Computed values

CuVI₂F (space group No. 12) was studied in MACE-MPA-0 (machine-learned potential), where its average volume per atom equals 26.2 A^3/atom.